Computed values

Task: estimate the rVV10 result for xenon (Xe) [P6_3/mmc] (at a pressure of 4 GPa).
Answer: H − H_fcc -0.27 meV/atom